GGA-PBEsol predicts that barium aluminum silicide (BaAl2Si2) in #139 has a bulk elastic modulus of 50 GPa.

SevenNet-l3i5 (machine-learned potential) predicts that intermetallic TiNbRu2 in #123 has a bulk elastic modulus of 236 GPa.